DFT results

| formula | symmetry | case | method | remark | calculated min. direct gap [eV] | experiment |
|---|---|---|---|---|---|---|
| SnCd3S2Se2 | R3m, rhombohedral | - | HISS | doubtful | 1.724 | - |
| HgHfBr6 | R-3 | - | r2SCAN | - | 1.845 | - |
| Cs2K3NaH4F2 | C2, monoclinic | - | HSE06 | - | 4.291 | - |
| Li6S2Se | I4/mmm, tetragonal | under biaxial strain of -1.5% in the (001) plane | MN12-SX | - | 4.224 | - |
| 2H-SiC | P63mc | +1.6% uniaxial strain along [1-100], other dimensions held | HSE06 | - | 4.970 | unstrained SiC (3C, F-43m): smallest direct gap = 5.8 eV (X5v-X1c critical point transition, assigned with band calculation, reflectivity) |
| AlBN2 | Cm | +1% biaxial strain in the (100) plane, other dimensions held | HSE06 | - | 4.737 | - |
| Ga2AlAs3 | I-4m2, tetragonal | - | evGW0@r2SCAN | - | 2.004 | - |
| Mg3HgS3Te | Pmm2, orthorhombic | - | HLE17 | - | 1.566 | - |